Simulation summary

At the DFT (r2SCAN) level, a Ga atom (bonded to 4 O; 3.05 Å from the defect) at interstitial H (charge +1; as a hydroxyl; nearest metals Ga at 2.4 Å, Ga at 2.6 Å, Zn at 2.6 Å, Zn at 2.9 Å and Ga at 3.0 Å) in low-density a-InGaZnO₄ (ρ = 5.53 g/cm³) (remark: such values missed their lab check; a learned potential made the glass) shows a ⁷¹Ga quadrupole coupling constant (C_Q) of 11.2 MHz and an electric-field-gradient (EFG) asymmetry η of 0.26.